Calculated properties

[DFT-PBEsol] Nb₄Rh₄SbSn₃ (P4̄3m, no. 215): polycrystalline longitudinal sound velocity = 5.340 km/s, vt (polycrystal) = 2.663 km/s, elastic Debye temperature θD = 332.2 K
[DFT-PBEsol] AlCuGa₃InO₈ (R3m, no. 160): polycrystalline longitudinal sound velocity = 6.483 km/s, vt (polycrystal) = 3.131 km/s, elastic Debye temperature θD = 476.5 K
[PET-OMat-S (machine-learned potential)] Pd₃Se₄V (P4̄3m, no. 215): polycrystalline longitudinal sound velocity = 2.882 km/s, vt (polycrystal) = 1.351 km/s, elastic Debye temperature θD = 153.2 K
[EAM (force field)] AuMoTi₂ (Fm3̄m, no. 225): polycrystalline longitudinal sound velocity = 4.604 km/s, vt (polycrystal) = 1.977 km/s, elastic Debye temperature θD = 255.8 K
[PET-OMat-S (machine-learned potential)] CGeSi₈Sn₂ (Cm, no. 8): polycrystalline longitudinal sound velocity = 6.373 km/s, vt (polycrystal) = 3.729 km/s, elastic Debye temperature θD = 446.4 K
[DFT-PBEsol] AlGaIn₂Se₄ (Cm, no. 8): polycrystalline longitudinal sound velocity = 2.925 km/s, vt (polycrystal) = 1.697 km/s, elastic Debye temperature θD = 190.0 K
[DFT-PBEsol] CdNa₂S₃SeSn (P1, no. 1): polycrystalline longitudinal sound velocity = 3.238 km/s, vt (polycrystal) = 1.466 km/s, elastic Debye temperature θD = 163.8 K
[MACE-MPA-0 (machine-learned potential)] MnNi₄Sc (F4̄3m, no. 216): polycrystalline longitudinal sound velocity = 5.598 km/s, vt (polycrystal) = 2.918 km/s, elastic Debye temperature θD = 413.0 K
[DFT-PBEsol] Al₂AsIn₂Sb₃ (Pmm2, no. 25): polycrystalline longitudinal sound velocity = 4.134 km/s, vt (polycrystal) = 2.268 km/s, elastic Debye temperature θD = 242.2 K
[MACE-MPA-0 (machine-learned potential)] InGa2AlSb3As (P1): polycrystalline longitudinal sound velocity = 3.994 km/s, vt (polycrystal) = 2.178 km/s, elastic Debye temperature θD = 233.7 K
[DFT-PBEsol] AlGa₃Y₂Zn₄ (C222, no. 21): polycrystalline longitudinal sound velocity = 4.970 km/s, vt (polycrystal) = 2.858 km/s, elastic Debye temperature θD = 363.4 K
[DFT-PBEsol] YScAg2S4 (Cmm2): polycrystalline longitudinal sound velocity = 4.937 km/s, vt (polycrystal) = 2.664 km/s, elastic Debye temperature θD = 327.8 K